Compound & Case & Theory & Remark & Result \\
\hline
clean Ru(0001) surface & reaction [C5H6O2]H* + Hf(OtBu)4 → [C5H6O2]Hf(OtBu)3* + tBuOH (Hf(OtBu)4 = tetrakis(tert-butoxo)hafnium) at a full inhibitor layer of acetylacetone (enol) (bound by Hacac → C5H7O2* + ½ H2; 2.5 per nm²), less one molecule per cell,, 1.57 nm² supercell, gas pressure 10 Pa & transition-state theory on r2SCAN+rVV10 & not checked against measurements; an unconfirmed saddle; with estimated vibrations & activation energy for reaction out of the adsorbed state from the Arrhenius equation at 250 °C 0.63 eV; log10 of the pre-exponential factor for the reaction from the adsorbed state in s⁻¹ at 250 °C 11.8; log10[k(250 °C)/s⁻¹] for the adsorbed precursor state reacting 5.7; log k_b (base 10, backward reaction, s⁻¹) at 250 °C 10.9; log10 of the reactive uptake coefficient at 250 °C -3.8 \\
amorphous SiO2 with 4.1 OH per nm² & reaction CHO2* + H2 → HCOOH + H* at a full inhibitor layer of HCOOH (bound by HCOOH + OH* → CHO2* + H2O; 4.1 per nm²), 1.45 nm² cell, gas at 10 Pa & transition-state theory on r2SCAN+rVV10 & this method missed its lab check on layers' densities and losses; one patch of a glass that a learned potential made; the slab has a lower form & activation energy for reaction out of the adsorbed state from the Arrhenius equation at 250 °C 1.08 eV; log10 of the pre-exponential factor for the reaction from the adsorbed state in s⁻¹ at 250 °C 9.4; log10[k(250 °C)/s⁻¹] for the adsorbed precursor state reacting -0.9; log k_b (base 10, backward reaction, s⁻¹) at 250 °C 7.0; E_a,des of the gaseous product at 250 °C (Arrhenius) 0.39 eV; log10(A_des / s⁻¹) for the gaseous product at 250 °C 15.7 \\
a-Si3N4 slab terminated by NH2 (4.3 nm⁻²) and NH (4.3 nm⁻²) & reaction [C8H17O3P]H* + MoCl5 → [C8H17O3P]MoCl4* + HCl at a full inhibitor layer of octylphosphonic acid (bound by OctPO3H2 + NH2* → PC8H18O3* + NH3; 4.3 per nm²), 1.16 nm² supercell, gas pressure 10 Pa & transition-state theory on r2SCAN+rVV10 & not checked against measurements; from a constrained structure, not a true saddle; its edge-sharing tetrahedra may be unusually reactive; one patch of a glass that a learned potential made; the products lie above the transition state; the slab has a lower form; with estimated vibrations & activation energy for reaction out of the adsorbed state from the Arrhenius equation at 400 °C 2.10 eV; log10 of the pre-exponential factor for the reaction from the adsorbed state in s⁻¹ at 400 °C 10.7; log10[k(400 °C)/s⁻¹] for the adsorbed precursor state reacting -5.1; log10 of the reactive uptake coefficient at 400 °C -18.6 \\
amorphous Al2O3 with 7.2 OH per nm² & reaction OH* + AcOH → OAc* + H2O (AcOH = acetic acid), 1.11 nm² cell, gas at 10 Pa & transition-state theory on HSE06-D3(BJ)//r2SCAN+rVV10 & r2SCAN+rVV10 missed its lab check on sticking probabilities; includes a surface proton's move; one patch of a glass that a learned potential made; the slab has a lower form; with estimated vibrations & activation energy for reaction out of the adsorbed state from the Arrhenius equation at 250 °C 0.59 eV; log10[k(250 °C)/s⁻¹] for the adsorbed precursor state reacting 7.7 \\